When the (100) facet of CdPb2SeTe2 (space group Imm2, No. 44) (8.7 Å film) is calculated with vdW-DF2 (remark: doubtful: it includes the strain energy of another functional's geometry), the surface energy is 0.24 J/m2.